Computed values

amorphous SiO2 with 4.1 OH per nm², carrying the product of O-H* + WF6 → O-WF5* + HF, H2 adsorbed, cell footprint 1.45 nm² by HSE06-D3(BJ)//r2SCAN+rVV10 (remark: not checked against measurements; one patch of a glass that a learned potential made; the reference surface relaxed to a lower form; the slab has a lower form) => ΔE_ads for the molecularly adsorbed state (negative = stable) -0.07 eV
initially bare amorphous Al2O3, after replacing 9.9 O per nm² by 2 F each, reaction O(surface) + F2(g) → 2 F(surface) + 1/2 O2(g), 1.11 nm² cell by RPBE//r2SCAN+rVV10 (remark: not checked against measurements; a rebuilt layer, which a real surface needn't reach; one patch of a glass that a learned potential made; the slab may be too thin) => integral reaction energy at this coverage, averaged from zero coverage -4.41 eV
Si adatom on Ta2Si(110) (CuAl2 prototype, Si/Ta termination), ideal surface with the energetically preferred termination by GGA-PBEsol (remark: the same calculation in r2SCAN missed its lab check on pure metals' adatoms; this ideal face wouldn't be stable in equilibrium) => migration barrier along [001] 1.14 eV, diffusion barrier E_m perpendicular to [001] 1.14 eV
5-layer stack of MoS2 in AbA CaC AbA BaB AcA stacking, stacking written from the bottom layer up, anion sites capitalized by rev-vdW-DF2 (remark: not checked against measurements) => mean on-site electrostatic potential of layer 2 with respect to that of layer 1 (layers labeled from the bottom) 70.1 mV, mean on-site electrostatic potential of layer 3 with respect to that of layer 2 (layers labeled from the bottom) -61.9 mV, mean on-site electrostatic potential of layer 4 with respect to that of layer 3 (layers labeled from the bottom) -1.4 mV, mean on-site electrostatic potential of layer 5 with respect to that of layer 4 (layers labeled from the bottom) -69.8 mV
amorphous indium-gallium oxide (3:1 In:Ga), hydroxyl's O at interstitial H (charge +1) by r2SCAN with a full core hole (remark: such values missed their lab check; a learned potential made the glass; some sites aren't minima in HSE06; some sites include a lasting rearrangement of the glass) => O K-edge XANES onset energy shift with respect to the same atom in the defect-free host, 16-site average 1.97 eV, O K-edge XANES onset shift vs. the same atom without the defect (min of 16 sites) 1.18 eV, change in onset energy of an atom's O K-edge absorption on introducing the defect, highest of 16 sites 2.36 eV, standard deviation (1σ) of the O K-edge absorption onset shift over 16 sites 0.27 eV, shift in the O K-edge absorption threshold from that of the same atom with no defect, average of the 4 sites with bonds to 2 indium and 1 gallium atoms 1.96 eV, shift of the onset of the O K-edge absorption (relative to the same atom without the defect, mean over the 9 sites where it's bonded to 3 In) 1.96 eV
layer of C adatoms on the Al-terminated (100) surface of NiAl, 1.0 nm² of surface per periodic cell by rev-vdW-DF2 => work function for an areal density of 1.0 adsorbates per nm² 4.24 eV, average Bader charge per adsorbate at a coverage of 1.0 nm⁻² -2.65 e, work function for an areal density of 4.0 adsorbates per nm² 4.18 eV, average Bader charge per adsorbate at a coverage of 4.0 nm⁻² -2.60 e, work function for an areal density of 6.0 adsorbates per nm² 4.25 eV, average Bader charge per adsorbate at a coverage of 6.0 nm⁻² -2.61 e
dimerized Si0.5Ge0.5(100) with OH at the Si end and H at the Ge end of each dimer, on alternating sides of the row, etch step (*Ge)(*GeH)(*Si)Si(OH) + HF(g) + H2O(g) → (*GeH)(*Si)SiF(OH) + *GeH + H2O(g) (HF breaking the Si-Ge back bond, with H2O as the proton's relay), Si site with initial bond lengths Si–O 1.66 Å, Si–Si 2.36 Å, Si–Ge 2.39 and 2.47 Å, cleavage of the 2.39 Å bond, 1.22 nm² surface cell by r2SCAN+rVV10 (remark: one random arrangement of the alloy) => ΔE_ZPE, adsorbed reactant to TS -0.20 eV, ΔE_ZPE of the transition state vs. separated reactants 0.00 eV, ZPE correction to the coadsorption energy of both molecules before reaction 0.21 eV, ZPVE term in ΔE_r (sep. reactants → sep. products) 0.03 eV
TiN (100), bare, reaction Ru(dmbd)(CO)3 → Ru(dmbd)(CO)2* + CO* (Ru(dmbd)(CO)3 = tricarbonyl(2,3-dimethylbutadiene)ruthenium) at a full inhibitor layer of acetic acid (bound by AcOH → C2H3O2* + ½ H2; 5.6 per nm²), less one molecule per cell,, cell footprint 1.78 nm² by optB88-vdW//r2SCAN+rVV10 (remark: not checked against measurements; its electronic state is in doubt) => reaction energy with the products still adsorbed, referenced to the separated reactants -0.16 eV
layer of C adatoms on the Si-terminated (111) surface of CoSi2, 1.12 nm² of surface per periodic cell by RPBE//rev-vdW-DF2 (remark: not checked against measurements; the surface itself rearranges; lies above a mixture of thinner and denser layers in rev-vdW-DF2) => E_form per adsorbate (mean, 3.6 nm⁻², reference states CH4(g), H2(g)) 3.01 eV, E_form per adsorbate (mean, 5.4 nm⁻², reference states CH4(g), H2(g)) 2.99 eV, E_form per adsorbate (mean, 8.1 nm⁻², reference states CH4(g), H2(g)) 2.92 eV
clean Co(0001) surface, Mo atom (bonded to 5 Cl, and to 4 Co of the surface) of intact adsorbed MoCl5, 1.19 nm⁻² coverage by RPBE ΔSCF on r2SCAN+rVV10 geometries (remark: not checked against measurements; at best metastable, as a reacted form is lower; about the mean of a spin-split line; may include a change of magnetic state; less sure for a transition metal in a compound) => Mo 3d5/2 chemical shift ΔE_B referenced to Mo with 6 C neighbours in hexacarbonylmolybdenum vapour after adding the work function of the surface without the adsorbate -1.61 eV
amorphous In-Ga-Zn oxide (In:Ga:Zn = 2:1:1), In atom (bonded to 5 O at 2.06 to 2.43 Å), defect-free, quenched sample 3 by HSE06 on r2SCAN geometries (remark: such values missed their lab check, which had only other elements; a learned potential made the glass) => ¹¹⁵In nuclear quadrupole coupling constant (C_Q) 242 MHz
W on In's site with added H near the interface of amorphous Al2O3 on bixbyite In2O3(001), 0.9 Å into the bixbyite In2O3 from interface 1 by TASK (remark: one site in one model; shallow levels aren't counted; the passivant doesn't stay bonded at the defect; its depth differs with its charge) => lowest-energy charge state when the Fermi level lies at the valence band edge of bixbyite In2O3 4 e, thermodynamically stable charge state q at E_F = E_c of bixbyite In2O3 1 e